First-principles data

| formula | symmetry | case | functional | remark | result |
|---|---|---|---|---|---|
| Te | Pm-3m | P = 1.5 GPa | GGA-PBEsol | - | electronic DOS in a window of about ±0.2 eV centered on the Fermi energy 0.538 states/eV per atom; average v_F 16.25 10⁵ m/s; free-carrier plasma energy averaged over all directions 11.14 eV; direction-averaged ρλ 6.451 10⁻¹⁶ Ω m² |
| Sc2Si4O11 | P-1 | - | TASK | doubtful | orientationally averaged effective hole mass (harmonic average) 6.829 m_e |
| SrBi2In2O7 | R32 | - | MACE-MPA-0 (machine-learned potential) | - | V/N 20.7 Å³/atom |
| ZrGaCd2 | I4/mmm | - | PET-OMAD-S (machine-learned potential) | - | single-crystal elastic constant C44 22.84 GPa; polycrystalline Poisson's ratio ν (Hill average) 0.405 |
| CuAl2PSe2 | I-4m2 | - | r2SCAN meta-GGA | - | V/N 21.2 Å³/atom |
| Cs2K2Mg4SbP3 | I4mm | same cell size and shape as Cs2K2Mg4SbAs3 | HSE06 hybrid DFT | - | softest optical mode frequency at q = 0 (negative if unstable) 43.12 cm^-1 |
| CoNiGeSi | Pmn2_1 | same cell size and shape as IrNiGeSi | HSE06 hybrid DFT | doubtful | electronic DOS in a window of about ±0.2 eV centered on the Fermi energy 0.138 states/eV per atom |
| Hf5TiS6 | P-62m | +1% biaxial strain in the (0001) plane | r²SCAN-L | - | electronic DOS in a window of about ±0.4 eV centered on the Fermi energy 0.147 states/eV per atom; strain energy 2.391 meV atom⁻¹; average in-plane stress (tensile positive) 2.652 GPa |
| SrCu2SiS4 | I-42m | - | PET-OMAD-S (machine-learned potential) | - | single-crystal elastic constant C44 25.27 GPa; polycrystalline Poisson's ratio ν (Hill average) 0.345; longitudinal sound speed in the polycrystalline material 4.752 km/s; shear sound speed (polycrystalline) 2.311 km/s; elastic-constant Debye temperature T_D 288.9 K |
| Ga3AlAsSb2P | Pm | - | r2SCAN meta-GGA | without LO-TO splitting | highest-frequency Γ mode without LO–TO splitting 407 cm^-1 |
| NbSi4C5 | P3m1 | - | OFR2 | - | V/N 11.2 Å³/atom |
| GaB2NAs2 | P3m1 | P = 1.5 GPa | HSE06 hybrid DFT | - | volume change -0.972 % |